Calculated properties

At the RPBE against the same mixture relaxed again level, olivine-type Mg2SiSe4 (compare: mixture) shows a RPBE reaction energy for formation from the competing phases of 31 meV per atom. According to RPBE against the same mixture relaxed again, CaAg2Ge2 in I4/mmm (compare: mixture) has a RPBE reaction energy for formation from the competing phases of -6 meV per atom. At the RPBE against the same mixture relaxed again level, LiCa2Si2 in C2/m, no. 12 (compare: mixture) shows a RPBE reaction energy for formation from the competing phases of 31 meV per atom. According to RPBE against the same mixture relaxed again, antiperovskite Sc3InN in Pm-3m, no. 221 (compare: mixture) has a RPBE reaction energy for formation from the competing phases of -116 meV per atom. At the RPBE against the same mixture relaxed again level, Hf2ZrC2 in R-3m, no. 166 (compare: mixture) shows a RPBE reaction energy for formation from the competing phases of 42 meV per atom. At the RPBE against the same mixture relaxed again level, Zr4N3 in C2/m (compare: mixture) shows a RPBE reaction energy for formation from the competing phases of -15 meV per atom. According to RPBE against the same mixture relaxed again, Ag6ZnAl in P-6m2, no. 187 (compare: mixture) has a RPBE reaction energy for formation from the competing phases of 27 meV per atom. According to RPBE against the same mixture relaxed again, Ba2MgTe3 in Pnma, no. 62 (compare: mixture) has a RPBE reaction energy for formation from the competing phases of 22 meV per atom. At the RPBE against the same mixture relaxed again level, ZrSi2O6 in C2/c (compare: mixture) shows a RPBE reaction energy for formation from the competing phases of 13 meV per atom. According to RPBE against the same mixture relaxed again, orthorhombic W2C (compare: mixture) has a RPBE reaction energy for formation from the competing phases of 68 meV per atom. According to RPBE against the same mixture relaxed again, HfTaC2 in R-3m, no. 166 (compare: mixture) has a RPBE reaction energy for formation from the competing phases of -13 meV per atom.